Calculations on the (010) surface of TiVO4 in Cmmm (6.6 Å film) with DFT-PBE yield a specific surface energy of 0.16 J/m². With PET-OMat-S (machine-learned potential), we obtain for the orthorhombic CoNiAl2 (100) surface in Pmma (thickness t = 6.1 Å) a specific surface energy of 1.71 J/m². Calculations on the orthorhombic ordered NiGe0.5Si0.5 (010) surface in Pmc21 (thickness t = 5.6 Å) with DFT-PBEsol yield a work function φ of 4.51 eV. With B3LYP, we obtain for rhombohedral BiScO3 in R3c a calculated widest band gap in the vicinity of the Fermi level of 4.696 eV and a calculated energy gap between occupied and unoccupied states of 4.696 eV.